Relaxed structures from a DFT study of these cases:
- interstitial C in Al2Ti (Cmmm)
- interstitial C next to a vacancy of Ti in Al2Ti (Cmmm)
- the rearranged defect that began as C on Al's site in Al2Ti (Cmmm)
- interstitial C next to a vacancy of Al in Al2Ti (Cmmm)

They can include metastable forms and reference structures, such as a clean host or a free molecule. Learned potentials proposed many of the starting structures, and made any amorphous part.

A periodic cell (Al144CTi72), relaxed in r2SCAN:
217
Lattice="-11.747 0 11.9692 11.747 0 11.9692 -11.747 12.0779 0" pbc="T T T"
Al -0.037 0.025 2.009
Al -1.967 2.094 1.998
Al -3.916 3.958 1.997
Al -5.865 6.033 1.996
Al -7.797 8.098 2.004
Al -9.789 9.984 2.039
Al -1.967 0.005 3.996
Al 1.958 0.016 3.973
Ti -3.922 1.892 3.993
Ti -0.003 1.895 3.995
Ti -5.872 4.148 3.991
Ti -1.957 4.152 3.991
Al -7.829 6.036 3.986
Al -3.912 6.038 3.992
Ti -9.789 7.926 3.957
Ti -5.865 7.924 3.993
Ti -11.753 10.195 3.971
Ti -7.825 10.195 3.971
Al -3.916 0.001 5.985
Al 0.002 0 5.979
Al 3.913 0 5.979
Al -5.874 2.085 5.985
Al -1.958 2.085 5.984
Al 1.958 2.087 5.985
Al -7.832 3.957 5.982
Al -3.916 3.956 5.985
Al 0.001 3.957 5.987
Al -9.789 6.043 5.977
Al -5.875 6.038 5.983
Al -1.957 6.038 5.986
Al -11.744 8.123 5.973
Al -7.835 8.123 5.973
Al -3.916 8.122 5.985
Al -13.703 9.993 5.979
Al -9.789 9.994 5.965
Al -5.876 9.993 5.979
Al -5.864 0.005 7.973
Al -1.953 -0.001 7.975
Al 1.958 -0.001 7.975
Al 5.868 -0.001 7.975
Ti -7.828 1.895 7.974
Ti -3.909 1.892 7.976
Ti 0.001 1.888 7.978
Ti 3.915 1.888 7.978
Ti -1.959 4.148 7.978
Ti 1.958 4.148 7.981
Ti -9.789 4.155 7.975
Ti -5.875 4.152 7.978
Al -11.745 6.041 7.976
Al -7.833 6.041 7.976
Al -3.92 6.038 7.977
Al -0.003 6.036 7.983
Ti -13.7 7.929 7.974
Ti -9.789 7.929 7.974
Ti -5.879 7.929 7.974
Ti -1.966 7.924 7.976
Ti -15.655 10.188 7.974
Ti -11.742 10.186 7.972
Ti -7.836 10.186 7.972
Ti -3.924 10.188 7.974
Al -7.795 0.025 9.96
Al -3.902 0.003 9.97
Al 7.818 0.003 9.97
Al -9.789 2.077 9.964
Al -5.865 2.094 9.971
Al -1.953 2.083 9.971
Al 1.958 2.082 9.973
Al 5.869 2.083 9.971
Al -11.746 3.953 9.974
Al -7.832 3.953 9.974
Al -3.915 3.958 9.972
Al -0.001 3.951 9.974
Al 3.916 3.951 9.974
Al -13.7 6.039 9.973
Al -9.789 6.036 9.975
Al -5.878 6.039 9.973
Al -1.966 6.033 9.973
Al 1.958 6.027 9.98
Al -15.654 8.119 9.973
Al -11.745 8.122 9.972
Al -7.834 8.122 9.972
Al -3.925 8.119 9.973
Al -0.034 8.098 9.965
Al -17.594 9.991 9.96
Al -13.7 9.993 9.972
Al -9.789 9.993 9.971
Al -5.878 9.993 9.972
Al -1.984 9.991 9.96
Al -11.744 12.076 9.972
Al -7.834 12.076 9.972
Al -9.789 0.023 11.969
Al -5.827 0.038 11.969
Al 9.743 0.038 11.969
Ti -11.753 1.874 11.969
Ti -7.825 1.874 11.969
Ti -3.898 1.9 11.969
Ti 0.001 1.888 11.969
Ti 3.915 1.888 11.969
Ti 7.814 1.9 11.969
Ti -9.789 4.134 11.969
Ti -1.963 4.145 11.969
Ti 1.958 4.149 11.969
Ti 5.878 4.145 11.969
Ti -13.704 4.152 11.969
Ti -5.874 4.152 11.969
Al -15.656 6.036 11.969
Al -11.744 6.035 11.969
Al -7.835 6.035 11.969
Al -3.922 6.036 11.969
Al -0.012 6.028 11.969
Al 3.928 6.028 11.969
Ti -17.613 7.917 11.969
Ti -13.701 7.928 11.969
Ti -9.789 7.928 11.969
Ti -5.878 7.928 11.969
Ti -1.965 7.917 11.969
Ti 1.958 7.904 11.969
C -21.536 10.087 11.969
Ti -19.491 10.227 11.969
Ti -15.662 10.193 11.969
Ti -11.744 10.187 11.969
Ti -7.834 10.187 11.969
Ti -3.916 10.193 11.969
Ti -0.087 10.227 11.969
Al -13.698 12.076 11.969
Al -9.789 12.076 11.969
Al -5.88 12.076 11.969
Al -7.795 0.025 13.978
Al -3.902 0.003 13.969
Al 7.818 0.003 13.969
Al -9.789 2.077 13.974
Al -5.865 2.094 13.968
Al -1.953 2.083 13.968
Al 1.958 2.082 13.965
Al 5.869 2.083 13.968
Al -11.746 3.953 13.965
Al -7.832 3.953 13.965
Al -3.915 3.958 13.967
Al -0.001 3.951 13.965
Al 3.916 3.951 13.965
Al -13.7 6.039 13.965
Al -9.789 6.036 13.964
Al -5.878 6.039 13.965
Al -1.966 6.033 13.965
Al 1.958 6.027 13.959
Al -15.654 8.119 13.966
Al -11.745 8.122 13.966
Al -7.834 8.122 13.966
Al -3.925 8.119 13.966
Al -0.034 8.098 13.974
Al -17.594 9.991 13.978
Al -13.7 9.993 13.966
Al -9.789 9.993 13.967
Al -5.878 9.993 13.966
Al -1.984 9.991 13.978
Al -11.744 12.076 13.966
Al -7.834 12.076 13.966
Al -5.864 0.005 15.966
Al -1.953 -0.001 15.964
Al 1.958 -0.001 15.964
Al 5.868 -0.001 15.964
Ti -7.828 1.895 15.965
Ti -3.909 1.892 15.962
Ti 0.001 1.888 15.961
Ti 3.915 1.888 15.961
Ti -1.959 4.148 15.96
Ti 1.958 4.148 15.958
Ti -9.789 4.155 15.963
Ti -5.875 4.152 15.96
Al -11.745 6.041 15.962
Al -7.833 6.041 15.962
Al -3.92 6.038 15.962
Al -0.003 6.036 15.956
Ti -13.7 7.929 15.964
Ti -9.789 7.929 15.964
Ti -5.879 7.929 15.964
Ti -1.966 7.924 15.962
Ti -15.655 10.188 15.964
Ti -11.742 10.186 15.966
Ti -7.836 10.186 15.966
Ti -3.924 10.188 15.964
Al -3.916 0.001 17.954
Al 0.002 0 17.959
Al 3.913 0 17.959
Al -5.874 2.085 17.953
Al -1.958 2.085 17.954
Al 1.958 2.087 17.953
Al -7.832 3.957 17.957
Al -3.916 3.956 17.954
Al 0.001 3.957 17.951
Al -9.789 6.043 17.962
Al -5.875 6.038 17.955
Al -1.957 6.038 17.952
Al -11.744 8.123 17.965
Al -7.835 8.123 17.965
Al -3.916 8.122 17.954
Al -13.703 9.993 17.959
Al -9.789 9.994 17.974
Al -5.876 9.993 17.959
Al -1.967 0.005 19.942
Ti -3.922 1.892 19.946
Ti -0.003 1.895 19.943
Ti -5.872 4.148 19.948
Ti -1.957 4.152 19.947
Al -3.912 6.038 19.946
Ti -5.865 7.924 19.945
Al 1.958 0.016 19.966
Al -7.829 6.036 19.952
Ti -9.789 7.926 19.981
Ti -11.753 10.195 19.967
Ti -7.825 10.195 19.967
Al -0.037 0.025 21.929
Al -1.967 2.094 21.94
Al -3.916 3.958 21.941
Al -5.865 6.033 21.942
Al -7.797 8.098 21.934
Al -9.789 9.984 21.9

A periodic cell (Al144CTi71), relaxed in r2SCAN:
216
Lattice="-11.747 0 11.9692 11.747 0 11.9692 -11.747 12.0779 0" pbc="T T T"
Al -0.035 0.018 2.001
Al -1.968 2.087 1.997
Al -3.918 3.957 1.996
Al -5.867 6.044 1.991
Al -7.787 8.085 2.008
Al -9.789 9.918 2.001
Ti -11.746 10.176 3.948
Ti -7.832 10.176 3.948
Al 1.958 0.001 3.95
Ti -3.921 1.89 3.992
Ti -0.003 1.892 3.991
Ti -1.956 4.146 3.988
Ti -5.884 4.154 3.981
Al -7.831 6.041 3.98
Al -3.908 6.031 3.991
Ti -9.789 7.92 3.98
Ti -5.848 7.922 4.007
Al -13.712 12.075 3.991
Al -3.916 0.002 5.985
Al -5.875 2.085 5.986
Al -1.957 2.085 5.984
Al 1.958 2.083 5.979
Al -7.832 3.955 5.983
Al -3.916 3.953 5.985
Al 0.001 3.955 5.987
Al -9.789 6.037 5.98
Al -5.875 6.031 5.984
Al -1.956 6.031 5.985
Al -11.748 8.121 5.975
Al -7.83 8.121 5.975
Al -3.916 8.119 5.985
Al -13.7 9.994 5.978
Al -9.789 9.992 5.961
Al -5.878 9.994 5.978
Al -11.741 12.072 5.971
Al -7.837 12.072 5.971
Al -1.949 0.001 7.973
Al 1.958 0.001 7.971
Al 5.864 0.001 7.973
Ti -7.829 1.892 7.978
Ti -3.91 1.89 7.978
Ti 0.005 1.89 7.974
Ti 3.911 1.89 7.974
Ti -5.875 4.146 7.981
Ti 1.958 4.148 7.979
Ti -9.789 4.151 7.977
Ti -1.948 4.154 7.988
Al -11.745 6.038 7.977
Al -7.833 6.038 7.977
Al -3.923 6.031 7.978
Al 0 6.041 7.989
Ti -13.699 7.928 7.971
Ti -9.789 7.929 7.97
Ti -5.88 7.928 7.971
Ti -1.983 7.922 7.963
Ti -15.65 10.189 7.971
Ti -11.74 10.188 7.972
Ti -7.838 10.188 7.972
Ti -3.928 10.189 7.971
Al -17.614 12.075 7.978
Al -7.796 0.018 9.968
Al -3.9 0.001 9.969
Al 0.005 0.004 9.972
Al 3.911 0.004 9.972
Al 7.816 0.001 9.969
Al -9.789 2.075 9.969
Al -5.863 2.087 9.972
Al -1.947 2.089 9.97
Al 1.958 2.098 9.973
Al 5.862 2.089 9.97
Al -11.746 3.951 9.974
Al -7.833 3.951 9.974
Al -3.913 3.957 9.973
Al 0.009 3.975 9.981
Al 3.907 3.975 9.981
Al -13.697 6.036 9.972
Al -9.789 6.036 9.975
Al -5.881 6.036 9.972
Al -1.964 6.044 9.978
Al 1.958 6.1 10.017
Al -15.645 8.118 9.965
Al -11.743 8.122 9.971
Al -7.835 8.122 9.971
Al -3.934 8.118 9.965
Al -0.044 8.085 9.962
Al -17.588 9.982 9.962
Al -13.695 9.995 9.97
Al -9.789 9.995 9.972
Al -5.883 9.995 9.97
Al -1.991 9.982 9.962
Al -9.789 0.026 11.969
Al -5.824 0.027 11.969
Al -1.948 0.003 11.969
Al 1.958 0.009 11.969
Al 5.863 0.003 11.969
Al 9.739 0.027 11.969
Ti -11.757 1.874 11.969
Ti -7.822 1.874 11.969
Ti -3.896 1.901 11.969
Ti 0.002 1.903 11.969
Ti 3.914 1.903 11.969
Ti 7.812 1.901 11.969
Ti -13.703 4.147 11.969
Ti -9.789 4.136 11.969
Ti -5.875 4.147 11.969
Ti -1.96 4.15 11.969
Ti 1.958 4.182 11.969
Ti 5.876 4.15 11.969
Al -15.653 6.033 11.969
Al -11.743 6.035 11.969
Al -7.835 6.035 11.969
Al -3.925 6.033 11.969
Al 0.034 6.126 11.969
Al 3.882 6.126 11.969
Ti -17.574 7.924 11.969
Ti -13.7 7.927 11.969
Ti -9.789 7.929 11.969
Ti -5.879 7.927 11.969
Ti -2.004 7.924 11.969
C 1.958 10.054 11.969
Ti -19.514 10.205 11.969
Ti -15.652 10.19 11.969
Ti -11.742 10.191 11.969
Ti -7.836 10.191 11.969
Ti -3.927 10.19 11.969
Ti -0.065 10.205 11.969
Al 1.958 6.1 13.922
Al -7.796 0.018 13.97
Al -3.9 0.001 13.969
Al 0.005 0.004 13.966
Al 3.911 0.004 13.966
Al 7.816 0.001 13.969
Al -9.789 2.075 13.97
Al -5.863 2.087 13.967
Al -1.947 2.089 13.968
Al 1.958 2.098 13.966
Al 5.862 2.089 13.968
Al -11.746 3.951 13.964
Al -7.833 3.951 13.964
Al -3.913 3.957 13.966
Al 0.009 3.975 13.957
Al 3.907 3.975 13.957
Al -13.697 6.036 13.966
Al -9.789 6.036 13.964
Al -5.881 6.036 13.966
Al -1.964 6.044 13.96
Al -15.645 8.118 13.973
Al -11.743 8.122 13.967
Al -7.835 8.122 13.967
Al -3.934 8.118 13.973
Al -0.044 8.085 13.977
Al -17.588 9.982 13.977
Al -13.695 9.995 13.968
Al -9.789 9.995 13.967
Al -5.883 9.995 13.968
Al -1.991 9.982 13.977
Al 0 6.041 15.95
Al -1.949 0.001 15.965
Al 1.958 0.001 15.968
Al 5.865 0.001 15.965
Ti -7.829 1.892 15.96
Ti -3.91 1.89 15.961
Ti 0.005 1.89 15.965
Ti 3.911 1.89 15.965
Ti -5.875 4.146 15.957
Ti 1.958 4.148 15.96
Ti -9.789 4.151 15.962
Ti -1.948 4.154 15.951
Al -11.745 6.038 15.962
Al -7.833 6.038 15.962
Al -3.923 6.031 15.96
Ti -13.699 7.928 15.968
Ti -9.789 7.929 15.969
Ti -5.88 7.928 15.968
Ti -1.983 7.922 15.976
Ti -15.65 10.189 15.968
Ti -11.74 10.188 15.966
Ti -7.838 10.188 15.966
Ti -3.928 10.189 15.968
Al -17.614 12.075 15.96
Al -3.916 0.002 17.954
Al -5.875 2.085 17.953
Al -1.957 2.085 17.955
Al 1.958 2.083 17.959
Al -7.832 3.955 17.956
Al -3.916 3.953 17.954
Al 0.001 3.955 17.952
Al -9.789 6.037 17.959
Al -5.875 6.031 17.955
Al -1.956 6.031 17.953
Al -11.748 8.121 17.964
Al -7.83 8.121 17.964
Al -3.916 8.119 17.954
Al -13.7 9.994 17.961
Al -9.789 9.992 17.977
Al -5.878 9.994 17.961
Al -11.741 12.072 17.967
Al -7.837 12.072 17.967
Ti -3.921 1.89 19.947
Ti -0.003 1.892 19.948
Al -3.908 6.031 19.947
Ti -5.848 7.922 19.932
Al -13.712 12.075 19.948
Al 1.958 0.001 19.988
Ti -1.956 4.146 19.95
Ti -5.884 4.154 19.957
Al -7.831 6.041 19.958
Ti -9.789 7.92 19.958
Ti -11.746 10.176 19.991
Ti -7.832 10.176 19.991
Al -0.035 0.018 21.937
Al -1.968 2.087 21.941
Al -3.918 3.957 21.942
Al -5.867 6.044 21.948
Al -7.787 8.085 21.931
Al -9.789 9.918 21.938

A periodic cell (Al143CTi72), relaxed in r2SCAN:
216
Lattice="-11.747 0 11.9692 11.747 0 11.9692 -11.747 12.0779 0" pbc="T T T"
Al -1.973 2.074 2.011
Al -3.919 3.958 1.992
Al -5.872 6.047 1.988
Al -7.834 8.143 1.985
Al -9.781 10.033 1.994
Al -11.719 12.038 1.985
Ti -3.914 1.89 3.986
Ti 0.002 1.879 3.988
Ti -1.962 4.148 3.992
Ti -5.875 4.153 3.985
Al -3.917 6.042 3.985
Al -7.835 6.051 3.975
Ti -5.874 7.938 3.978
Ti -9.786 7.951 3.973
Ti -11.763 10.179 4.023
Ti -7.822 10.172 4.042
Al -13.704 12.075 3.991
Al -9.782 12.052 3.986
Al -3.913 0.002 5.981
Al 0.002 0.002 5.991
Al 3.917 0.002 5.996
Al -5.868 2.086 5.975
Al -1.957 2.083 5.987
Al 1.956 2.082 5.984
Al -7.833 3.96 5.977
Al -3.914 3.954 5.98
Al 0.003 3.953 5.983
Al -9.787 6.038 5.983
Al -5.876 6.043 5.977
Al -1.955 6.036 5.983
Al -11.745 8.116 5.991
Al -7.832 8.118 5.992
Al -3.916 8.118 5.984
Al -13.705 9.992 5.99
Al -9.793 9.989 6.002
Al -5.865 9.99 5.995
Al -1.955 0.002 7.982
Al 1.957 0.001 7.984
Al 5.873 0.002 7.982
Ti -7.816 1.902 7.951
Ti -3.924 1.878 7.981
Ti 0.001 1.896 7.983
Ti 3.914 1.895 7.979
Ti -9.785 4.133 8.002
Ti -1.956 4.148 7.978
Ti -5.865 4.154 7.964
Ti 1.956 4.153 7.987
Al -11.745 6.031 7.98
Al -7.831 6.034 7.977
Al -3.913 6.036 7.974
Al 0.002 6.045 7.982
Ti -13.703 7.924 7.98
Ti -9.789 7.921 7.987
Ti -5.871 7.923 7.981
Ti -1.963 7.924 7.975
Ti -15.646 10.185 7.962
Ti -11.749 10.184 7.983
Ti -7.829 10.185 7.978
Ti -3.915 10.186 7.974
Al -17.622 12.063 7.976
Al -9.766 2.017 9.933
Al -5.858 2.067 9.944
Al 0 0.001 9.976
Al 3.914 0.001 9.976
Al -1.966 2.08 9.978
Al 1.957 2.087 9.977
Al 5.87 2.088 9.977
Al -11.765 3.953 9.962
Al -7.8 3.962 9.954
Al -3.915 3.95 9.971
Al -0.004 3.958 9.978
Al 3.913 3.965 9.977
Al -13.708 6.037 9.974
Al -9.786 6.036 9.978
Al -5.866 6.036 9.972
Al -1.959 6.037 9.973
Al 1.95 6.051 9.984
Al -15.658 8.127 9.975
Al -11.746 8.12 9.976
Al -7.83 8.12 9.975
Al -3.918 8.118 9.971
Al -0.005 8.132 9.968
Al -17.62 9.995 9.958
Al -13.701 9.994 9.969
Al -9.789 9.991 9.977
Al -5.878 9.992 9.971
Al -1.97 9.994 9.959
Al -19.572 12.023 9.957
Al -15.673 12.058 9.975
Al -3.93 12.074 9.972
Al -1.966 -0.001 11.969
Al 1.956 0.001 11.969
Al 5.866 0.002 11.969
Ti -11.831 1.857 11.969
Ti -7.707 1.879 11.969
Ti -3.946 1.866 11.969
Ti -0.006 1.89 11.969
Ti 3.913 1.896 11.969
Ti 7.834 1.884 11.969
C -9.769 2.007 11.969
Ti -13.7 4.148 11.969
Ti -9.789 4.142 11.969
Ti -5.87 4.144 11.969
Ti -1.963 4.145 11.969
Ti 1.961 4.163 11.969
Ti 5.863 4.163 11.969
Al -15.656 6.037 11.969
Al -11.756 6.039 11.969
Al -7.817 6.037 11.969
Al -3.914 6.036 11.969
Al -0.011 6.041 11.969
Al 3.909 6.092 11.969
Ti -17.6 7.944 11.969
Ti -13.706 7.928 11.969
Ti -9.787 7.915 11.969
Ti -5.87 7.928 11.969
Ti -1.96 7.931 11.969
Ti 1.932 7.967 11.969
Ti -15.643 10.175 11.969
Ti -11.751 10.188 11.969
Ti -7.831 10.186 11.969
Ti -3.934 10.178 11.969
Ti -0.046 10.171 11.969
Al -17.703 11.915 11.969
Ti -21.427 12.019 11.969
Al -1.999 12.044 11.969
Al 0 0.001 13.963
Al 3.914 0.001 13.963
Al -9.766 2.017 14.006
Al -5.858 2.067 13.994
Al -1.966 2.08 13.961
Al 1.957 2.087 13.961
Al 5.87 2.088 13.961
Al -11.765 3.953 13.976
Al -7.8 3.962 13.984
Al -3.915 3.95 13.968
Al -0.004 3.958 13.96
Al 3.913 3.965 13.962
Al -13.708 6.037 13.965
Al -9.786 6.036 13.96
Al -5.866 6.036 13.967
Al -1.959 6.037 13.965
Al 1.95 6.051 13.954
Al -15.658 8.127 13.964
Al -11.746 8.12 13.963
Al -7.83 8.12 13.964
Al -3.918 8.118 13.967
Al -0.005 8.132 13.97
Al -17.62 9.995 13.981
Al -13.701 9.994 13.97
Al -9.789 9.991 13.962
Al -5.878 9.992 13.967
Al -1.97 9.994 13.979
Al -19.572 12.023 13.982
Al -15.673 12.058 13.963
Al -3.93 12.074 13.967
Ti -9.785 4.133 15.936
Al -1.955 0.002 15.956
Al 1.957 0.001 15.955
Al 5.873 0.002 15.956
Ti -7.816 1.902 15.988
Ti -3.924 1.878 15.958
Ti 0.001 1.896 15.955
Ti 3.914 1.895 15.959
Ti -1.956 4.148 15.961
Ti -5.865 4.154 15.974
Ti 1.956 4.153 15.952
Al -11.745 6.031 15.958
Al -7.831 6.034 15.962
Al -3.913 6.036 15.964
Al 0.002 6.045 15.956
Ti -13.703 7.924 15.958
Ti -9.789 7.921 15.951
Ti -5.871 7.923 15.958
Ti -1.963 7.924 15.964
Ti -15.646 10.185 15.977
Ti -11.749 10.184 15.956
Ti -7.829 10.185 15.961
Ti -3.915 10.186 15.964
Al -17.622 12.063 15.962
Al 0.002 0.002 17.948
Al 3.917 0.002 17.942
Al -11.745 8.116 17.948
Al -7.832 8.118 17.946
Al -13.705 9.992 17.949
Al -9.793 9.989 17.937
Al -5.865 9.99 17.943
Al -3.913 0.002 17.957
Al -5.868 2.086 17.964
Al -1.957 2.083 17.952
Al 1.956 2.082 17.954
Al -7.833 3.96 17.962
Al -3.914 3.954 17.958
Al 0.003 3.953 17.956
Al -9.787 6.038 17.956
Al -5.876 6.043 17.961
Al -1.955 6.036 17.955
Al -3.916 8.118 17.955
Ti -1.962 4.148 19.946
Ti -11.763 10.179 19.915
Ti -7.822 10.172 19.896
Al -13.704 12.075 19.947
Ti -3.914 1.89 19.953
Ti 0.002 1.879 19.95
Ti -5.875 4.153 19.954
Al -3.917 6.042 19.953
Al -7.835 6.051 19.964
Ti -5.874 7.938 19.961
Ti -9.786 7.951 19.965
Al -9.782 12.052 19.952
Al -1.973 2.074 21.928
Al -3.919 3.958 21.946
Al -9.781 10.033 21.944
Al -5.872 6.047 21.951
Al -7.834 8.143 21.954
Al -11.719 12.038 21.954

A periodic cell (Al143CTi72), relaxed in r2SCAN:
216
Lattice="-11.747 0 11.9692 11.747 0 11.9692 -11.747 12.0779 0" pbc="T T T"
Al -1.978 2.085 2.008
Al -3.923 3.955 1.997
Al -5.878 6.035 1.998
Al -7.831 8.119 1.998
Al -9.789 10.013 1.957
Al -11.739 12.05 1.959
Ti -3.922 1.888 3.996
Ti 0.006 1.877 3.956
Ti -5.879 4.146 3.997
Ti -1.963 4.151 3.992
Al -7.834 6.036 3.994
Al -3.918 6.038 3.994
Ti -9.789 7.931 3.987
Ti -5.873 7.924 3.993
Ti -11.748 10.177 3.984
Ti -7.83 10.177 3.984
Al -13.702 12.073 3.976
Al -9.789 12.055 3.967
Al -5.879 2.081 5.995
Al -1.952 2.081 5.974
Al 1.958 2.079 5.96
Al -7.836 3.951 5.998
Al -3.916 3.952 5.985
Al 0.005 3.951 5.971
Al -9.789 6.034 5.992
Al -5.876 6.038 5.987
Al -1.956 6.038 5.983
Al -11.746 8.121 5.985
Al -7.832 8.121 5.985
Al -3.916 8.123 5.985
Al -13.704 9.994 5.981
Al -9.789 9.993 5.982
Al -5.875 9.994 5.981
Al -15.663 12.076 5.985
Al -11.745 12.076 5.972
Al -7.834 12.076 5.972
Al -1.954 0.001 7.974
Al 1.958 0 7.971
Al 5.869 0.001 7.974
Ti -7.837 1.877 8.013
Ti -3.909 1.888 7.974
Ti 0.004 1.889 7.972
Ti 3.911 1.889 7.972
Ti -9.789 4.146 8.014
Ti -1.952 4.146 7.973
Ti 1.958 4.144 7.972
Ti -5.868 4.151 7.977
Al -11.748 6.041 7.982
Al -7.83 6.041 7.982
Al -3.913 6.038 7.975
Al 0.003 6.036 7.976
Ti -13.706 7.93 7.977
Ti -9.789 7.931 7.978
Ti -5.873 7.93 7.977
Ti -1.958 7.924 7.976
Ti -15.658 10.189 7.977
Ti -11.747 10.19 7.976
Ti -7.832 10.19 7.976
Ti -3.92 10.189 7.977
Al -17.624 12.073 7.993
Al 0.001 0.002 9.971
Al 3.914 0.002 9.971
Al -9.789 2.043 9.977
Al -5.854 2.085 9.961
Al -1.955 2.083 9.973
Al 1.958 2.083 9.97
Al 5.871 2.083 9.973
Al -11.771 3.98 9.967
Al -7.808 3.98 9.967
Al -3.909 3.955 9.972
Al 0.002 3.954 9.971
Al 3.913 3.954 9.971
Al -13.712 6.045 9.973
Al -5.867 6.045 9.973
Al -1.954 6.035 9.971
Al 1.958 6.036 9.974
Al -9.789 6.058 9.977
Al -15.662 8.12 9.97
Al -11.748 8.13 9.973
Al -7.83 8.13 9.973
Al -3.916 8.12 9.97
Al 0 8.119 9.971
Al -17.611 9.987 9.972
Al -13.703 9.996 9.971
Al -9.789 9.998 9.972
Al -5.875 9.996 9.971
Al -1.967 9.987 9.972
Al -19.586 12.05 10.01
Al -15.656 12.076 9.972
Al -3.923 12.076 9.972
Al -1.956 0.002 11.969
Al 1.958 0.002 11.969
Al 5.871 0.002 11.969
Ti -11.797 1.91 11.969
Ti -7.781 1.91 11.969
Ti -3.924 1.882 11.969
Ti 0.002 1.89 11.969
Ti 3.914 1.89 11.969
Ti 7.839 1.882 11.969
C -9.789 1.963 11.969
Ti -1.954 4.148 11.969
Ti 1.958 4.146 11.969
Ti 5.869 4.148 11.969
Ti -13.712 4.16 11.969
Ti -9.789 4.198 11.969
Ti -5.866 4.16 11.969
Al -15.668 6.039 11.969
Al -3.911 6.039 11.969
Al 0.005 6.039 11.969
Al 3.911 6.039 11.969
Al -11.76 6.058 11.969
Al -7.819 6.058 11.969
Ti -17.62 7.919 11.969
Ti -13.714 7.936 11.969
Ti -9.789 7.936 11.969
Ti -5.864 7.936 11.969
Ti -1.959 7.919 11.969
Ti 1.958 7.945 11.969
Ti -19.541 10.154 11.969
Ti -15.654 10.182 11.969
Ti -11.747 10.191 11.969
Ti -7.831 10.191 11.969
Ti -3.924 10.182 11.969
Ti -0.037 10.154 11.969
Al -17.612 12.052 11.969
Al -1.966 12.052 11.969
Al -19.586 12.05 13.928
Al 0.001 0.002 13.967
Al 3.914 0.002 13.967
Al -9.789 2.043 13.962
Al -5.854 2.085 13.977
Al -1.955 2.083 13.966
Al 1.958 2.083 13.968
Al 5.871 2.083 13.966
Al -11.771 3.98 13.972
Al -7.808 3.98 13.972
Al -3.909 3.955 13.966
Al 0.002 3.954 13.967
Al 3.913 3.954 13.967
Al -13.712 6.045 13.966
Al -5.867 6.045 13.966
Al -1.954 6.035 13.968
Al 1.958 6.036 13.965
Al -9.789 6.058 13.962
Al -15.662 8.12 13.969
Al -11.748 8.13 13.966
Al -7.83 8.13 13.966
Al -3.916 8.12 13.969
Al 0 8.119 13.967
Al -17.611 9.987 13.967
Al -13.703 9.996 13.967
Al -9.789 9.998 13.967
Al -5.875 9.996 13.967
Al -1.967 9.987 13.967
Al -15.656 12.076 13.966
Al -3.923 12.076 13.966
Ti -7.837 1.877 15.925
Ti -9.789 4.146 15.924
Al -17.624 12.073 15.945
Al -1.954 0.001 15.964
Al 1.958 0 15.967
Al 5.869 0.001 15.964
Ti -3.909 1.888 15.965
Ti 0.004 1.889 15.967
Ti 3.911 1.889 15.967
Ti -1.952 4.146 15.966
Ti 1.958 4.144 15.967
Ti -5.868 4.151 15.961
Al -11.748 6.041 15.957
Al -7.83 6.041 15.957
Al -3.913 6.038 15.963
Al 0.003 6.036 15.963
Ti -13.706 7.93 15.961
Ti -9.789 7.931 15.96
Ti -5.873 7.93 15.961
Ti -1.958 7.924 15.963
Ti -15.658 10.189 15.961
Ti -11.747 10.19 15.962
Ti -7.832 10.19 15.962
Ti -3.92 10.189 15.961
Al -5.879 2.081 17.943
Al -7.836 3.951 17.94
Al -9.789 6.034 17.947
Al -1.952 2.081 17.964
Al 1.958 2.079 17.978
Al -3.916 3.952 17.954
Al 0.005 3.951 17.968
Al -5.876 6.038 17.952
Al -1.956 6.038 17.956
Al -11.746 8.121 17.953
Al -7.832 8.121 17.953
Al -3.916 8.123 17.954
Al -13.704 9.994 17.958
Al -9.789 9.993 17.956
Al -5.875 9.994 17.958
Al -15.663 12.076 17.954
Al -11.745 12.076 17.966
Al -7.834 12.076 17.966
Ti -3.922 1.888 19.943
Ti -5.879 4.146 19.942
Ti -1.963 4.151 19.946
Al -7.834 6.036 19.945
Al -3.918 6.038 19.945
Ti -5.873 7.924 19.945
Ti 0.006 1.877 19.982
Ti -9.789 7.931 19.952
Ti -11.748 10.177 19.954
Ti -7.83 10.177 19.954
Al -13.702 12.073 19.963
Al -9.789 12.055 19.972
Al -1.978 2.085 21.93
Al -3.923 3.955 21.942
Al -5.878 6.035 21.94
Al -7.831 8.119 21.94
Al -9.789 10.013 21.982
Al -11.739 12.05 21.98
